Calculated properties

SevenNet-0 (machine-learned potential) run on fergusonite gadolinium tantalate (#15) finished: ΔEf = -3.27 eV atom⁻¹